Simulation summary

Ge3Hf3N8 in R3
functional: DFT (PBEsol)
calculated bandgap energy: 1.1 eV

orthorhombic perovskite potassium metaniobate, -2.25% biaxial (100) strain at constant perpendicular cell length
functional: revPBE
calculated bandgap energy: 1.8 eV